Simulation summary

HSE run on TbErAg2Se4 (Cmm2) (remark: 4f levels left out) finished: theoretical band gap = 1.82 eV
r²SCAN run on Y2Ni6Ge3 (P-62m) finished: theoretical band gap = 0.00 eV
r²SCAN run on Cu7Sn (Fm-3m) finished: theoretical band gap = 0.00 eV
HSE run on Rb2SrCuF6 (I4/mmm) finished: theoretical band gap = 4.59 eV
r2SCAN+rVV10 run on RbFeSeS (Immm) finished: theoretical band gap = 1.27 eV
HSE run on CsMgPdF5 (Imma) finished: theoretical band gap = 3.12 eV
HSE run on Hf3N2 (P-3m1) finished: theoretical band gap = 0.00 eV
HSE run on C11H14ClN3O (P21) finished: theoretical band gap = 4.14 eV